DFT results

| Compound | Symmetry | Case | Functional | Mean nearest-neighbor separation [angstrom] | Distance between the top and bottom atomic planes of the slab [angstrom] | Separation of the closest pair of atoms [angstrom] |
|---|---|---|---|---|---|---|
| Al3NPSb | Cm | (010) surface, 5.4 Å film | r2SCAN | 2.078 | 4.787 | 1.804 |
| CuO | P42/mmc | (101) surface, 5.0 Å film | PBEsol | 1.837 | 3.491 | 1.811 |